Calculated properties

Formula, Space group, System, Theory, Remark, E_form [eV]
Mo2 Nb1 Se8 W1, No. 8, "neutral interstitial hydrogen atom, 24-atom supercell, referenced to the pure elements", PET-OMat-S (machine-learned potential), doubtful: it includes the strain energy of another functional's geometry, 0.45
Ag1 Ga1 Sc1, No. 157, "neutral interstitial hydrogen atom, 27-atom supercell, referenced to the pure elements", HSE06, doubtful: it includes the strain energy of another functional's geometry, -0.05